formula, space group, functional, result, expt.
CsIr2As2, "I4/mmm, no. 139", r2SCAN, mass density 9.19 g/cm3; energy of cohesion 4.70 eV/atom; D(EF) 0.25 per eV per atom, -
LiMgAlO3, "C2/m, no. 12", r2SCAN, mass density 3.50 g/cm3; energy above the convex hull of competing phases 14 meV/atom; energy of cohesion 5.52 eV/atom, -
Ba2ThO4, "Pbam, no. 55", r2SCAN, mass density 7.01 g/cm3; energy above the convex hull of competing phases -20 meV/atom; energy of cohesion 6.45 eV/atom, -
Zr4P5Se3, "P4mm, no. 99", r2SCAN+rVV10, mass density 5.85 g/cm3; energy above the convex hull of competing phases 27 meV/atom; energy of cohesion 5.41 eV/atom; D(EF) 0.24 per eV per atom, -
Nb3Mo2Si3, "P6_3/mcm, no. 193", r2SCAN, mass density 7.48 g/cm3; energy above the convex hull of competing phases 72 meV/atom; energy of cohesion 6.11 eV/atom; D(EF) 0.78 per eV per atom, -
AlAc4Te3, Pm-3m, r2SCAN+rVV10, mass density 7.33 g/cm3; energy above the convex hull of competing phases -7 meV/atom; energy of cohesion 4.75 eV/atom; D(EF) 0.28 per eV per atom, -
iodargyrite (silver iodide), -, r2SCAN+rVV10, mass density 5.63 g/cm3; energy above the convex hull of competing phases 22 meV/atom; energy of cohesion 2.56 eV/atom, "density = 5.67 g/cm³ (β, wurtzite); AgI (phase not stated): cohesive energy = 109 kcal/mol (four-coordinate structure)"
NaVO2(OH)2, Fdd2, r2SCAN, mass density 2.64 g/cm3; energy above the convex hull of competing phases 40 meV/atom; energy of cohesion 4.64 eV/atom, -
Lu5Pt2In, "I4/mcm, no. 140", r2SCAN, mass density 11.90 g/cm3; energy above the convex hull of competing phases 22 meV/atom; energy of cohesion 5.33 eV/atom; D(EF) 0.97 per eV per atom, -
CaThSc2Si2, "P4/nmm, no. 129", r2SCAN, mass density 4.76 g/cm3; energy of cohesion 4.85 eV/atom; D(EF) 0.534 per eV per atom, -
CdAl2SiSe6, "C2, no. 5", r2SCAN+rVV10, mass density 4.38 g/cm3; energy of cohesion 3.78 eV/atom, -
RuPtAl2, "P4/mmm, no. 123", r2SCAN, mass density 10.68 g/cm3; energy above the convex hull of competing phases -22 meV/atom; energy of cohesion 5.80 eV/atom; D(EF) 0.14 per eV per atom, -